Within GFN1-xTB (tight binding), ordered GaP₀.₅As₀.₂₅Sb₀.₂₅ [P3m1] is found to have an elastic stiffness constant C44 of 22.97 GPa, a ν_VRH of 0.307, an estimated Vickers hardness (empirical correlation) of 4.178 GPa, a polycrystalline longitudinal elastic wave velocity vl of 4.654 km s⁻¹, an aggregate shear-wave velocity VS of 2.458 km s⁻¹ and an elastic Debye temperature θD of 282.2 K.